Computed values

According to HSE06, the (10-10) surface of Sc4Zn3Si in R-3m (5.4 Å film) has a work function of 3.39 eV.